First-principles data

compound; space group; system; theory; remark; result
cubic SrTiO3 (Pm-3m) with Sn on 12.5% of the Ti sites (2.1×10²¹ cm⁻³); -; periodic array of neutral dopants, at the undoped r2SCAN lattice, no spin-orbit coupling; DFT-r2SCAN; "not checked against measurements; forms that distort the whole host were lower"; cell volume times rms matrix element of the dopant potential between conduction states separated by 0.80 Å⁻¹ and lying 0.09 eV from the band edge 140 eV Å³
ligand exchange [Zn(H2O)6]²⁺ + C5H10NO2S⁻ ⇄ [Zn(C5H10NO2S)(H2O)3]⁺ + 3 H2O in aqueous medium; -; ligand, in any protonation state: L-methioninate; PBE0-D3(BJ)/SMD//B3LYP-D4 with 12 explicit outer waters; "the same calculation in ωB97M-V/SMD missed its lab check; the method's mean absolute error on like measurements is 3.3 log units"; log K for binding at 25 °C 9.3
gaseous Hf(tBu)Cl3; -; name: (tert-butyl)trichlorohafnium; G0W0@ωB97X-D3(BJ)//ωB97X-D3(BJ); not checked against measurements; "binding energy of occupied level 1, counted from the highest, with levels of like energy grouped 9.2 eV; binding energy of occupied level 2, counted from the highest, with levels of like energy grouped 12.0 eV; binding energy of occupied level 3, counted from the highest, with levels of like energy grouped 12.2 eV; binding energy of occupied level 4, counted from the highest, with levels of like energy grouped 12.5 eV; binding energy of occupied level 5, counted from the highest, with levels of like energy grouped 13.1 eV; binding energy of occupied level 6, counted from the highest, with levels of like energy grouped 13.5 eV"
fivefold site on the (01-12) surface of FeF3; -; reaction Fe* + 3 F* + 2 Hacac(g) → Fe vacancy + FeF(acac)2(g) + 2 HF(g) at a top Fe atom (originally bonded to 5 F), 1.33 nm² slab cell; HSE06-D3(BJ)//r2SCAN+rVV10; r2SCAN+rVV10 missed its lab check on which materials etch; ΔE_rxn per atom removed (overall reaction) 3.20 eV
the reaction Si3H8* → SiH3SiH2* + SiH3* on Si-terminated NbSi2(10-12) precovered with 9.1 Cl per nm²; -; 1.53 nm² cell; harmonic transition-state theory on optB88-vdW//rev-vdW-DF2; "the same calculation in rev-vdW-DF2 missed its lab check on clean surfaces' barriers; the surface itself rearranges; an adsorbed state may be short-lived; it may split as it lands; the layer has a lower arrangement that the search missed; the layer rearranges into a higher form than its reference, and a lower one may exist; the search may have missed a lower arrangement of the layer; may include a further rebuilding of the surface; getting through the layer probably has a higher barrier; only an estimate, as no saddle converged"; "log10(k1/s⁻¹), forward step, T = 200 °C -10.0; log10(k1/s⁻¹), forward step, T = 300 °C -6.6; log10(k1/s⁻¹), forward step, T = 400 °C -4.2"
ordered Hf0.5Zr0.5O2; Pc; Sr-Ta pair (Sr_Hf–Ta_Hf), ferroelectric orthorhombic phase with alternating (001) planes of Hf and Zr, q = -1; DFT-r2SCAN; such values missed their lab check; "O 1s binding energy shift from the defect-free crystal in the initial-state approximation, for one atom 4.2 Å from the defect centre (lower value of 2 site types at this distance) -0.41 eV; initial-state ΔEB(O 1s) w.r.t. perfect crystal (one atom at r = 4.2 Å from defect center, higher-valued of 2 site types at this r) -0.34 eV"
Mo(110) surface with a 1/2 ML (2×1) oxygen overlayer in threefold sites; -; "N atom (in C8H24N4Ta; bonded to 2 C and Ta; one of 3 alike) of reacted Ta(NMe2)5 (split into C8H24N4Ta (on Mo and O) and C2H6N (on Mo)), at a coverage of 0.89/nm²"; r2SCAN ΔSCF on r2SCAN+rVV10 geometries; "not checked against measurements; other products may be lower; the hole is probably overscreened in this small cell"; "core-level N 1s binding-energy shift (relative to N bonded to 2 C and Ta in gaseous Ta(NMe2)5, a mean over 5 such atoms, after adding the adsorbate-free surface's work function) 0.64 eV; final-state (screening) part of the N 1s shift (relative to N bonded to 2 C and Ta in gaseous Ta(NMe2)5, a mean over 5 such atoms, after adding the adsorbate-free surface's work function) -1.77 eV"
sapphire (Al2O3); -; Hf-vacancy pair (Hf_Al–Va_O), charge state -3; DFT-r2SCAN; -; O Bader charge (one atom, 4.5 Å from the defect center) -1.65 e
gas-phase dissociative ionization e⁻ + InCl2(hmds) → InCl(hmds)⁺ + Cl + 2 e⁻; -; hmds: bis(trimethylsilyl)amido; PBE0-D3(BJ)//ωB97X-D3(BJ); not checked against measurements; thermochemical onset at 0 K 10.41 eV
the gas-phase ligand exchange RuF5 + SiH3N(CH3)2 → Ru(N(CH3)2)F4 + SiH3F; -; -; r2SCAN-D4//ωB97X-D3(BJ); not checked against measurements; ΔHr(T = 298 K) -202.0 kJ/mol
rocksalt TaC; Fm-3m; N–vacancy pair moving on the C sublattice, path: the lowest for long-range travel; DFT-r2SCAN; "a rival form or path lies close; not checked against measurements"; "activation volume for migration (positive when the barrier increases with pressure) 6.2 Å^3; dE_m/dε for in-plane biaxial strain, (001) plane (ε > 0 in tension, min. over orientations) -294 meV/%; highest slope of migration energy vs. tensile biaxial strain in the (001) plane among hop orientations -152 meV/%; minimum strain derivative of the migration barrier over orientations, uniaxial stress along [100] (tensile strain positive) -143 meV/%; highest change in migration barrier per unit tensile strain over all orientations, uniaxial stress along [100] -23 meV/%"
hafnon (HfSiO4); -; Al-Ti pair (Al_Si–Ti_Hf), charge +1, spin 1, about C1 symmetry, nucleus: Si with 4 O at 1.60 to 1.65 Å, 3.47 Å from the atom with the most spin; PBEsol on HSE06 geometries; the isotropic part lacks core polarization; "²⁹Si isotropic hyperfine coupling constant 7.20 MHz; anisotropic part b of the silicon-29 hyperfine interaction (where A∥ = a + 2b) 0.26 MHz"
Si2N2O; Cmc21; Si2N2O-type (a > b > c), shear in the [010] direction on the (001) plane, remaining stresses relaxed to zero; DFT-r2SCAN; -; small-strain shear modulus 146 GPa
N2O(a) → N2(a) + O(a) on Ir(111) precovered with 1.9 hexafluoroacetylacetonato ligands/nm²; -; 1.61 nm² cell, hfac: hexafluoroacetylacetonate; optB88-vdW//rev-vdW-DF2; not checked against measurements; ΔrE for separately adsorbed species -2.22 eV
amorphous 5:1:3 indium-gallium-zinc oxide; -; "In atom (bonded to 5 O; 3.83 Å from the defect) at interstitial H (charge -1; as a hydroxyl; nearest metals Zn at 2.6 Å, In at 2.6 Å, Ga at 2.6 Å, Zn at 2.6 Å and Ga at 2.7 Å)"; DFT-r2SCAN; "not checked against measurements; a learned potential made the glass; it may ionize in a larger cell; metals trap two of the electrons, and in HSE06 such forms are almost never as stable as charge +1; includes a lasting rearrangement of the glass; without the cell's charged background, about 0.2 eV higher per unit of positive charge; with the core hole its sign may differ"; "In 1s BE shift (initial state only) vs. mean In BE of the defect-free film -0.06 eV; In 1s binding energy shift in the initial-state approximation, relative to the same atom without the defect -0.01 eV"
N2H4(ads) on Rh(111) (1.9 CH3C5H4/nm² preadsorbed); -; slab cell with a surface area of 1.57 nm²; rev-vdW-DF2; -; "shortest N–Rh bond length between adsorbate and surface 2.12 Å; N–H bond length in the adsorbate 1.03 Å; nitrogen–nitrogen bond length in the adsorbate 1.46 Å"
I adsorbed on the Si-terminated (112) surface of tetragonal WSi2 with 12.9 preadsorbed O atoms per nm²; -; slab cell with a surface area of 1.24 nm²; RPBE//rev-vdW-DF2; "the same calculation in rev-vdW-DF2 missed its lab check on clean surfaces; the surface itself rearranges; may include a further rebuilding of the surface"; "energy of adsorption (negative = exothermic) -1.49 eV; adsorption energy penalty vs. the clean surface (positive = weaker binding) 0.86 eV"
gas-phase dissociative ionization e⁻ + TiCl3(OEt) → TiCl3 + OEt⁺ (rearranged) + 2 e⁻; -; -; CCSD(T)//ωB97X-D3(BJ); "not checked against measurements; some of this molecule's thresholds have a large triples correction"; thermochemical onset at 0 K 10.67 eV
amorphous In-Zn oxide (In:Zn = 5:1); -; "In atom (neighbours O at 2.02, 2.14, 2.23 and 2.36 Å; H at 1.75 Å; nearest metal In at 3.16 Å; 1.75 Å from the defect) at an O vacancy with one H 2.1 Å away (charge -1; as H on metal; the missing O was bonded to 3 In; the metals nearest to the vacant site are In at 1.7 Å, In at 1.8 Å, In at 2.2 Å, In at 3.6 Å and In at 3.9 Å)"; r2SCAN ΔSCF; "not checked against measurements; a learned potential made the glass; the structure isn't a minimum in HSE06; metals trap two of the electrons, and in HSE06 such forms are almost never as stable as charge +1; without the cell's charged background, about 0.2 eV higher per unit of positive charge"; EB(In 3d) − ⟨EB(In 3d, defect-free film)⟩ 0.07 eV
beta-Ga2O3; C2/m; Os on Ga's site, on the Ga site with 6 O neighbours at a mean 2.00 Å, net spin 3 μB at charge +2 and 2 μB at charge +1; HISS; "the host also self-traps holes; such values missed their lab check"; "vertical PL energy, valence band hole captured by the defect at q = +1 1.39 eV; vertical excitation energy from the VBM to the defect level, initial charge state +2 3.30 eV"
reaction HfHCpCl* → HfH(Cp)* + Cl* on Hf/N-terminated HfN(100); -; -; optB88-vdW//rev-vdW-DF2; this method puts whole depositions too far uphill; ΔrE for separately adsorbed species 0.47 eV
ZnCl adsorbed on Ru(0001) precovered with 15.7 Zn per nm²; -; 1.02 nm² cell; rev-vdW-DF2; "this method missed its lab check on clean surfaces; an adsorbed state may be short-lived"; adsorption energy penalty vs. the clean surface (positive = weaker binding) 0.80 eV
Ni(PF3)4(g) + 2 SiH3N(CH3)2(g) → NiSi2(s) + 2 HN(CH3)2(g) + 4 PF3(g) + 2 H2(g); -; -; RPBE//rev-vdW-DF2; this method missed its lab check, putting depositions too far uphill; "ΔE_elec of reaction 0.62 eV; Gibbs free energy change at 200 °C for gaseous reactants and products each at 1 bar -2.90 eV; Gibbs free energy change at 300 °C for gaseous reactants and products each at 1 bar -3.58 eV; Gibbs free energy change at 400 °C for gaseous reactants and products each at 1 bar -4.26 eV"
4H-SiC(0001):H (1 H per top Si); -; etch step (*C)3Si• + PF5(g) → (*C)3SiF + PF4(g) (the dangling bond taking F from PF5), A_cell = 0.98 nm²; HSE06-D3(BJ)//r2SCAN+rVV10; on the hexagonally stacked one of this polytype's two terraces; "theoretical thin-slab energy gap before the reaction step, taking surface states into account 2.21 eV; slab HOMO energy vs. vacuum before the reaction step -5.63 eV; lowest unoccupied orbital energy of the initial slab on the absolute vacuum scale -3.42 eV; theoretical E_gap (thin slab, incl. surface states, TS) 1.22 eV; theoretical electronic band gap of the thin slab model at the end of the step, including surface states, with any evolved gas removed 3.42 eV; E_HOMO − E_vac of the slab (after the step, any gaseous product desorbed) -6.71 eV"
Pca21-phase HfO2 with strontium on 3.12% of its cation sites, 1.56% of its O sites vacant to compensate and a further 3.12% vacant without compensation; -; fully relaxed (zero stress), one Hf31SrO61 SQS realization, single ferroelectric domain, Voigt axes 1 ∥ long lattice vector and 3 ∥ P counted from fluorite; DFT-HSE06; not checked against measurements; "stress-form piezoelectric constant (e33) -1.36 C/m²; stress-form piezoelectric constant (e31) -1.59 C/m²; stress-form piezoelectric constant (e32) -1.33 C/m²; stress-form piezoelectric constant (e15) -0.30 C/m²; stress-form piezoelectric constant (e24) 0.45 C/m²"
parallel bilayer of MgCl2 on SnS2 with its upper layer shifted 5/12 of the cell's long diagonal from AbC CaB stacking; -; sites lettered from the bottom, anions upper-case, strained to a shared lattice, AbC AbC at 1/3; r2SCAN+rVV10; not checked against measurements; "relative stacking energy (AbC AbC taken as zero) 6.35 meV per unit cell; vdW gap d_vdW (atomic plane to atomic plane) 3.203 Å; electrostatic potential jump from the vacuum below to the vacuum above 86.3 mV"
heterolytic Sb–tBu cleavage of gas-phase Sb(tBu)Cl2 by electron impact, yielding SbCl2⁻ and the tert-butyl cation with the electron scattered; -; -; r2SCAN-D4//ωB97X-D3(BJ); "not checked against measurements; a ground state's spin is unsure"; thermochemical onset at 0 K 7.01 eV
polar Pca2₁ ZrO2 containing In on 6.25% of cation sites together with compensating O-site vacancies on 1.56% of O sites; -; (111)-oriented film at +2% epitaxial strain, biaxial, one Zr30In2O63 special quasirandom structure, uniform switching through the Pbcm phase, oxygen ions passing through the cation planes; DFT-PBEsol; not checked against measurements; "polarisation switching barrier 166.9 meV per formula unit; energy of the switched state relative to the initial state, with the dopant sites unchanged 12.5 meV per formula unit; Psp (half the switching charge along c) 70.8 μC/cm²"
SiH2(NHtBu)2 adsorbed on bare In0.5Ga0.5As(110); -; coverage 0.51 per nm², intact; r2SCAN+rVV10; the alloy is an ordered stand-in; "surface deformation energy 0.27 eV; deformation energy of the adsorbate 0.41 eV; interaction energy of adsorbate and substrate frozen in their adsorbed geometries -1.89 eV; E_ads,nl (nonlocal dispersion part of the adsorption energy) -0.59 eV"
Si-substituted GaAlAs2 (P-4m2, 3.12% of Al atoms replaced, dopant density 3.4×10²⁰ cm⁻³); -; ordered alloy, periodically repeated neutral dopants, lattice constants fixed at the undoped r2SCAN values, no SOC; DFT-r2SCAN; "not checked against measurements; the sampled k-points may miss some valleys"; Fermi energy measured from the bottom of the conduction band in the dopant-free host with as many added electrons and a uniform neutralizing background 0.355 eV
polar Pca2₁ HfO2 containing Er on 6.25% of cation sites together with compensating O-site vacancies on 1.56% of O sites; -; (001) film, biaxial strain ε = 0%, one Hf30Er2O63 quasirandom cell, lowest-lying unconstrained +P to −P path found, 32 f.u.; r2SCAN+rVV10; 4f levels left out; "transition-state cell volume normalized per cation site 33.55 Å^3; theoretical band gap (at the transition state) 4.12 eV"
gaseous GeCl2(OEt); -; name: dichloro(ethoxo)germanium; G0W0@ωB97X-D3(BJ)//ωB97X-D3(BJ); not checked against measurements; "binding energy of occupied level 7, counted from the highest, with levels of like energy grouped 12.1 eV; binding energy of occupied level 8, counted from the highest, with levels of like energy grouped 12.4 eV; binding energy of occupied level 9, counted from the highest, with levels of like energy grouped 12.6 eV; binding energy of occupied level 10, counted from the highest, with levels of like energy grouped 13.0 eV; binding energy of occupied level 11, counted from the highest, with levels of like energy grouped 13.4 eV; binding energy of occupied level 12, counted from the highest, with levels of like energy grouped 13.9 eV"